[HSE] tetragonal AuAlSe2 (space group #122): Nv*K* (electrons, HSE06) = 0.9, HSE06 electron effective mass along the lightest direction = 0.12 m0, me* (HSE06, heaviest direction) = 0.13 m0, HSE06 minimum direct CB1–CB2 splitting near the CBM = 1.66 eV, assured HSE06 conduction-band complexity factor = 0.9, assured electron DOS mass mde calculated with the HSE06 hybrid functional = 0.12 m0
[HSE] rhombohedral ordered Mg0.5Cd0.5O (space group #166): Nv*K* (electrons, HSE06) = 1, HSE06 electron effective mass along the lightest direction = 0.25 m0, me* (HSE06, heaviest direction) = 0.28 m0, assured HSE06 conduction-band complexity factor = 1, assured electron DOS mass mde calculated with the HSE06 hybrid functional = 0.26 m0, min[E_CB2(k) − E_CB1(k)] for k near the CBM (HSE06, up to 5 eV) = 4.64 eV
[HSE] CuZn2GaS4 (space group I-42m): Nv*K* (electrons, HSE06) = 1, HSE06 electron effective mass along the lightest direction = 0.21 m0, me* (HSE06, heaviest direction) = 0.21 m0, HSE06 minimum direct CB1–CB2 splitting near the CBM = 0.91 eV, assured HSE06 conduction-band complexity factor = 1, assured electron DOS mass mde calculated with the HSE06 hybrid functional = 0.20 m0
[HSE] tetragonal ZrGe2O6 (space group #136): Nv*K* (electrons, HSE06) = 1.2, HSE06 electron effective mass along the lightest direction = 0.44 m0, me* (HSE06, heaviest direction) = 1.18 m0, HSE06 minimum direct CB1–CB2 splitting near the CBM = 0.08 eV, assured HSE06 conduction-band complexity factor = 1.2, assured electron DOS mass mde calculated with the HSE06 hybrid functional = 0.84 m0